First-principles data

Task: estimate the RPBE result for the (100) face of Ni$_3$HfGe$_2$ (C2/m).
Answer: adsorption energy of H by RPBE -0.67 eV, adsorption energy of Cl by RPBE -1.70 eV and adsorption energy of H less that of Cl by RPBE 1.03 eV

Q: What does RPBE give for Sn$_2$Cu$_5$Te$_7$ (C2)?
A: The adsorption energy of H by RPBE is -0.05 eV, the adsorption energy of OOH by RPBE is 3.652 eV and the adsorption energy of H less that of OOH by RPBE is -3.70 eV.

Task: estimate the RPBE result for the (111) face of L12 Ni$_3$Mn.
Answer: adsorption energy of H by RPBE -0.51 eV, adsorption energy of N by RPBE -0.18 eV and adsorption energy of H less that of N by RPBE -0.33 eV

Q: What does RPBE give for Mg3Zn3Ga8 (Immm) (remark: relaxed again to a volume 9% larger than its try's)?
A: The adsorption energy of H by RPBE is 0.111 eV, the adsorption energy of CO by RPBE is -0.28 eV and the adsorption energy of H less that of CO by RPBE is 0.39 eV.

Q: What does RPBE give for the (102) face of CuPrAs$_2$ (P4/nmm)?
A: The adsorption energy of H by RPBE is -0.03 eV.

Q: What does RPBE give for the (114) surface of NbNi12Sn3 (P4/mmm)?
A: The adsorption energy of H by RPBE is -0.747 eV, the adsorption energy of CO by RPBE is -1.71 eV and the adsorption energy of H less that of CO by RPBE is 0.97 eV.

Q: What does RPBE give for the (10$\bar{1}$4) face of PtErAs (P6$_3$/mmc)?
A: The adsorption energy of H by RPBE is -0.43 eV, the adsorption energy of CH3 by RPBE is 0.61 eV and the adsorption energy of H less that of CH3 by RPBE is -1.03 eV.

Q: What does RPBE give for the (001) surface of La4YTe7 (Cm)?
A: The adsorption energy of H by RPBE is -0.17 eV, the adsorption energy of OH by RPBE is -1.52 eV and the adsorption energy of H less that of OH by RPBE is 1.36 eV.

Task: estimate the RPBE result for the (11$\bar{1}$) face of IrYO$_4$ (P2/c) (slab: large).
Answer: adsorption energy of H by RPBE -1.35 eV, adsorption energy of CH3 by RPBE 0.07 eV and adsorption energy of H less that of CH3 by RPBE -1.42 eV

Task: estimate the RPBE result for the (001) face of PdTa (P4/nmm).
Answer: adsorption energy of H by RPBE -0.11 eV, adsorption energy of CO by RPBE -0.66 eV and adsorption energy of H less that of CO by RPBE 0.55 eV

Q: What does RPBE give for the (10-10) surface of CaNd5In3 (P-62m)?
A: The adsorption energy of H by RPBE is -0.96 eV, the adsorption energy of OH by RPBE is -2.47 eV and the adsorption energy of H less that of OH by RPBE is 1.51 eV.

Q: What does RPBE give for the (001) surface of TbNbRu2 (P4/mmm)?
A: The adsorption energy of H by RPBE is -0.73 eV.

Q: What does RPBE give for the (010) face of IrTaTi$_4$ (C2/m)?
A: The adsorption energy of H by RPBE is -0.892 eV.

Q: What does RPBE give for Zr$_5$HfC$_6$ (C2/m)?
A: The adsorption energy of H by RPBE is -0.47 eV, the adsorption energy of OH by RPBE is 0.025 eV and the adsorption energy of H less that of OH by RPBE is -0.49 eV.

Task: estimate the RPBE result for the (110) surface of Ti4WIr3 (Im-3m) (slab: large).
Answer: adsorption energy of H by RPBE -1.034 eV

Q: What does RPBE give for the (001) surface of Hf4BN2 (C2/m) (slab: large)?
A: The adsorption energy of H by RPBE is -1.23 eV.